Simulation summary

## Al(CH3)2Cp adsorbed on Al/Ru-terminated RuAl(110)
detailed balance with unit sticking on optB88-vdW//rev-vdW-DF2 results
remark: the same calculation in rev-vdW-DF2 missed its lab check on binding energies; an adsorbate's ring lies on the surface, and has nearly left its metal; some starts fell apart, so it may be short-lived
common logarithm of the desorption rate coefficient k_des in s⁻¹ at 200 °C: -9.7
common logarithm of the desorption rate coefficient k_des in s⁻¹ at 300 °C: -4.4
common logarithm of the desorption rate coefficient k_des in s⁻¹ at 400 °C: -0.7

## the reaction CH3CH2CH2* → CH3CHCH2* + H* on Si/Ti-terminated C54-TiSi2(131) (axes a < b < c)
optB88-vdW//rev-vdW-DF2 results
remark: the same calculation in rev-vdW-DF2 missed its lab check
barrier height from the adsorbed reactant to the transition state: 0.65 eV

## Zr at the metal/ceramic-type coincidence boundary joining Ir(111) to the Si-terminated (111) face of 3C-SiC, substituting on the most compressed Ir site, one solute atom per 0.77 nm², matched at 4:3 surface cells, rotated by 30°, SiC strained by 1.9% and 1.9%
r2SCAN results
remark: not checked against measurements; an idealized interface, with no sites tried inside the SiC
segregation energy relative to a substitutional site in bulk Ir (negative = favorable segregation): -0.14 eV

## clean Ir(111), band of the Ir-Si stretch of Si bonded to three C and Ir (mixed with the skeletal bend at Si bonded to three C and Ir; one mode per cell) at the reacting site before the step SiMe3* → SiMe2* + Me* (earlier: SiMe3(NMe2) dissociates at its bond to NMe2), 1.0 nm² cell
r²SCAN+rVV10 results
remark: such values missed their lab check in r2SCAN+rVV10
ω_harm: 312 cm^-1
vibrational wavenumber in the harmonic approximation with hydrogen exchanged for deuterium: 285 cm^-1

## baddeleyite-type HfO2, S-for-O substitution paired with a F-for-O substitution, charge 0, spin 1/2, on the O site with 3 Hf at a mean 2.08 Å and the O site with 3 Hf at a mean 2.08 Å, about C1 symmetry, nucleus: Hf with 7 O at 2.05 to 2.26 Å, 3.17 Å from the atom with the most spin
HSE06 results
remark: hardly checked against measurements for such a metal; this charge is never the stable one; the orbital term is left out, and may be large; the isotropic part lacks core polarization
smallest-magnitude principal value of the ¹⁷⁷Hf hyperfine tensor: -10.2 MHz
intermediate-magnitude principal value of the ¹⁷⁷Hf hyperfine tensor: -22.4 MHz
hafnium-177 hyperfine interaction tensor eigenvalue farthest from zero: -26.4 MHz

## V_O near the interfaces of a Hf0.5Zr0.5O2/SiO2 bilayer on Si(001), 0.1 Å into the amorphous Hf0.5Zr0.5O2 from interface 2, the first interface of SiO2 with Hf0.5Zr0.5O2
TASK results
remark: one site in one model; one charge is only metastable; the glass itself may hold the carrier; the defect moves or rebonds away from this site; includes a wider rearrangement of the stack; the same calculation in HSE06 missed its lab check
defect level (+1/0) above EV of silicon: 1.50 eV

## reaction TiCpCl3* → Ti(cyclo[CCHCHCHCH])Cl3* + H* on Al-terminated γ-TiAl(110) precovered with 17.5 Al per nm², 1.37 nm² cell
rev-vdW-DF2 results
remark: this method missed its lab check on clean surfaces' barriers; an adsorbed state may be short-lived; the barrier may be too low, as DFT didn't follow the whole path; the saddle is mainly another motion than the bond's breaking
barrier height from the adsorbed reactant to the transition state: 1.20 eV

## zinc-blende GaAs [F-43m], Ga on As's site next to Si on As's site, charge +1, spin 1, about Cs symmetry, nucleus: As with 4 Ga at 2.43 to 2.47 Å, 4.11 Å from the atom with the most spin, mean of 2 alike
PBEsol on HSE06 geometries results
remark: the ground state is unsure; a mean over unlike nuclei or directions; not a gapped ground state in this method
⁷⁵As NQCC: 14.3 MHz
local spin population from Voronoi analysis: 0.047 electrons

## MgZnO2(Pmc21):Nb_Mg 12.5%, 2.6×10²¹ cm⁻³, ordered alloy, periodic array of neutral dopants, at the undoped r2SCAN lattice, no spin-orbit coupling
r2SCAN results
remark: not checked against measurements
calculated Eg (undoped host): 2.657 eV

## amorphous phase of In-Ga-Zn-O with 1:4:1 cation stoichiometry, O atom (bonded to 2 Ga; 2.85 Å from the defect) at an O vacancy holding one H (charge -1; as H on metal; the missing O was bonded to 3 Ga; nearest metals Ga at 1.7 Å, Ga at 1.7 Å, Ga at 1.7 Å, Ga at 3.5 Å and Ga at 3.7 Å)
r2SCAN results
remark: such values missed their lab check; a learned potential made the glass; metals trap two of the electrons, and in HSE06 such forms are almost never as stable as charge +1
C_Q (e²qQ/h) of ¹⁷O: -5.91 MHz
quadrupolar asymmetry parameter ηQ: 0.38

## nitrided SiO2 on the (11-20) face of 4H-SiC, Si atom (bonded to 1 H at 1.48 Å, 1 N at 1.81 Å and 2 C at 1.82 to 1.92 Å; 5.7 Å from the defect's centre; 0.7 Å into the 4H-SiC from the interface) at interstitial H (charge -1; 2.4 Å into the amorphous SiO2 from the interface) in a stack
r²SCAN ΔSCF on HSE06 geometries results
remark: atoms' shifts narrowly missed their lab check; one small model of the interface; the frozen core made Si's shifts 12% too large in test molecules
defect-induced shift in the Si 2p binding energy of the same atom: -0.98 eV

## clean Cu(111), surface Cu atom (bonded to 9 Cu, and to C of the adsorbate; 0.1 Å above the adsorbate-free surface's top heavy atom; one of 3 alike) beside the adsorbed product of the step InMe3 → InMe2* + Me*, coverage 1.14 per nm²
RPBE ΔSCF on r²SCAN+rVV10 geometries results
remark: its lab check passed, but had no case like this; the product may have lower forms
BE(Cu 2p3/2) relative to the Fermi edge with single-line experimental calibration: 932.64 eV
Cu 2p3/2 binding energy shift relative to the substrate peak: -0.17 eV

## the reaction N2H4* → NH2NH* + H* on Mo(110) precovered with 7.1 CO per nm², 1.12 nm² cell
harmonic transition-state theory on r²SCAN+rVV10//rev-vdW-DF2 results
remark: the same calculation in rev-vdW-DF2 missed its lab check on clean surfaces' barriers
200 °C forward rate constant, log10(k/s⁻¹): 2.6
300 °C forward rate constant, log10(k/s⁻¹): 4.5
400 °C forward rate constant, log10(k/s⁻¹): 5.8
log10 of the site-normalized backward rate constant in s⁻¹ at unit coverages, 300 °C: -2.7

## bare β-Ga2O3(010), C atom (bonded to 3 H and N; one of 2 alike) of intact adsorbed SiMe3(NMe2), coverage 0.73 per nm²
HSE06 ΔSCF on r²SCAN+rVV10 geometries results
remark: not checked against measurements; the surface is metastable, as it has a lower form
C 1s core-level shift relative to C bonded to 3 H and one N in gas-phase SiMe3(NMe2): 0.48 eV

## BaTiO3 [P4mm], (110) surface, tetragonal perovskite structure, 16.8 Å slab, a cut that shares one atomic plane's atoms between the two sides, with O outermost on both sides, reconstructed in a cell of 6.96 × 6.96 Å at 107°, for the O atom 0.97 Å below the outermost atom
r2SCAN results
remark: in r2SCAN the structure is unstable, or nearly so, even before it's strained; may depend on the slab's thickness
partial charge from Bader analysis: -1.28 e
minimum O-Ti distance: 1.852 angstrom

## TiSi [Pnma, orthorhombic], isolated 2.93 nm thick (100) slab, 36 atomic layers, both faces Ti-terminated and cut 0.86 Å above the next Si layer, 300 K, current along [010], by projection on atomic spheres
r2SCAN results
fraction of the ballistic conductance carried by layer 13 from the top (Ti): 4.7 %
fraction of the ballistic conductance carried by layer 14 from the top (Si): 0.3 %
fraction of the ballistic conductance carried by layer 15 from the top (Si): 0.3 %
fraction of the ballistic conductance carried by layer 16 from the top (Ti): 4.3 %
fraction of the ballistic conductance carried by layer 17 from the top (Ti): 4.6 %
fraction of the ballistic conductance carried by layer 18 from the top (Si): 0.3 %